{"compound": "PrRh4B4", "space_group": "P42/nmc", "method": "DFT (r2SCAN)", "mean Bader charge (Pr) [e]": 1.70, "mean Bader charge (Rh) [e]": -0.29, "mean Bader charge (B) [e]": -0.13}
{"compound": "Cs2Ni3S4", "space_group": "P63/mmc", "method": "r2SCAN+rVV10", "mean Bader charge (Cs) [e]": 0.80, "mean Bader charge (Ni) [e]": 0.49, "mean Bader charge (S) [e]": -0.77}
{"compound": "Ca2MnS3", "space_group": "Pnma", "method": "DFT (r2SCAN)", "mean Bader charge (Ca) [e]": 1.53, "mean Bader charge (Mn) [e]": 1.16, "mean Bader charge (S) [e]": -1.41}
{"compound": "W2Rh3Zn", "space_group": "P4/mmm", "method": "DFT (r2SCAN)", "mean Bader charge (W) [e]": 0.78, "mean Bader charge (Rh) [e]": -0.64, "mean Bader charge (Zn) [e]": 0.36}
{"compound": "CaYCuTe2S", "space_group": "Cmcm", "method": "DFT (r2SCAN)", "mean Bader charge (Ca) [e]": 1.52, "mean Bader charge (Y) [e]": 1.88, "mean Bader charge (Cu) [e]": 0.25, "mean Bader charge (Te) [e]": -1.16, "mean Bader charge (S) [e]": -1.32}
{"compound": "CsYCdI6", "space_group": "P312", "method": "r2SCAN+rVV10", "mean Bader charge (Cs) [e]": 0.85, "mean Bader charge (Y) [e]": 1.99, "mean Bader charge (Cd) [e]": 0.93, "mean Bader charge (I) [e]": -0.63}
{"compound": "SrAu", "space_group": "Cmcm", "method": "DFT (r2SCAN)", "mean Bader charge (Sr) [e]": 1.36, "mean Bader charge (Au) [e]": -1.36}
{"compound": "C22H14Cl2F4N6O2Zn", "space_group": "C2", "method": "r2SCAN+rVV10", "mean Bader charge (F) [e]": -0.69}
{"compound": "K7Pt4(CN)16·6H2O", "space_group": "P-1", "method": "r2SCAN+rVV10", "mean Bader charge (K) [e]": 0.89, "mean Bader charge (Pt) [e]": 0.69, "mean Bader charge (C) [e]": 0.88, "mean Bader charge (O) [e]": -1.23, "mean Bader charge (N) [e]": -1.44, "mean Bader charge (H) [e]": 0.61}
{"compound": "In3Ga3Sn", "space_group": "P63/m", "method": "DFT (r2SCAN)", "mean Bader charge (In) [e]": 0.13, "mean Bader charge (Ga) [e]": -0.09, "mean Bader charge (Sn) [e]": -0.12}
{"compound": "RbCuCoBr5", "space_group": "C2/c", "method": "r2SCAN+U+rVV10", "mean Bader charge (Rb) [e]": 0.85, "mean Bader charge (Cu) [e]": 0.84, "mean Bader charge (Co) [e]": 1.09, "mean Bader charge (Br) [e]": -0.56}
{"compound": "Fr2LiCr3F12", "space_group": "R-3m", "method": "r2SCAN+U", "mean Bader charge (Fr) [e]": 0.96, "mean Bader charge (Li) [e]": 0.93, "mean Bader charge (Cr) [e]": 2.07, "mean Bader charge (F) [e]": -0.75}